wurtzite zinc monoselenide by SOGGA11 => hole effective mass (harmonic mean over directions) 0.316 m₀ [measured: ZnSe (zincblende, F-43m): hole mass = 0.6 m_e]
ordered MgSn0.5Si0.5As2 (#82), +2% biaxial strain in the (100) plane, other dimensions held by BLYP+D3(BJ) => hole effective mass (harmonic mean over directions) 0.200 m₀
HfLu2O6Sr (#148), +2% biaxial strain in the (0001) plane, other dimensions held by GGA-PBEsol (remark: doubtful) => hole effective mass (harmonic mean over directions) 3.212 m₀
Li2ThBi2 (P-3m1), at 2 GPa by r2SCAN+rVV10 => hole effective mass (harmonic mean over directions) 0.277 m₀
C20H13Br2Sb (P-1) by LDA (remark: doubtful) => hole effective mass (harmonic mean over directions) 8.269 m₀
Hg3S4Sn (#215) by v2-sregTM => hole effective mass (harmonic mean over directions) 0.977 m₀
RuN3O3Br (P63mc), on the lattice of FeN3O3Br by rVV10 (remark: doubtful) => hole effective mass (harmonic mean over directions) 2.212 m₀
HgK2SiTe4 (#121) by HSE (remark: doubtful) => hole effective mass (harmonic mean over directions) 0.748 m₀
BaGeS4Sr (#11), -2.4% uniaxial strain along [100], other dimensions held by GGA-PBEsol => hole effective mass (harmonic mean over directions) 0.559 m₀, strain energy per atom 3.521 meV per atom, uniaxial stress (tension positive) -1.615 GPa
Ba2SnTe3 (#15), at 4.5 GPa by GGA-PBEsol (remark: doubtful) => hole effective mass (harmonic mean over directions) 0.475 m₀
zinc tantalate (ZnTa2O6) (#5), -2.4% biaxial strain in the (001) plane by r²SCAN (remark: doubtful) => hole effective mass (harmonic mean over directions) 1.805 m₀
Ba2LaTaO6 (R-3), -0.75% uniaxial strain along [1-100] by AM05 (remark: doubtful) => hole effective mass (harmonic mean over directions) 1.652 m₀
Cd2MgS3 (#156) by r²SCAN => hole effective mass (harmonic mean over directions) 0.474 m₀
Se3Sr2 (#2) by GGA-PBEsol (remark: doubtful) => hole effective mass (harmonic mean over directions) 0.916 m₀
CsF6InZn (#149) by PBEsol+U (remark: doubtful) => hole effective mass (harmonic mean over directions) 3.200 m₀
ScO2 (C2/m), -2.4% biaxial strain in the (001) plane by HSE12 (remark: doubtful) => hole effective mass (harmonic mean over directions) 2.187 m₀